DFT results

When SiGeN₂ [#31] is calculated with r²SCAN+D3(BJ), the computed E_gap is 1.79 eV.